When the reaction SiCl2(g) + Cl* → SiCl3* (insertion in a surface bond) at a surface Si atom on Cl-covered Si(001)-2×1 (2.36 nm² cell) is calculated with transition-state theory on HSE06-D3(BJ)//r²SCAN+rVV10 (remark: not checked against measurements), the log10 of the rate constant in s⁻¹ from the adsorbed state at 800 °C is 9.9 and the log10 of the rate constant in s⁻¹ from the adsorbed state at 1000 °C is 10.1.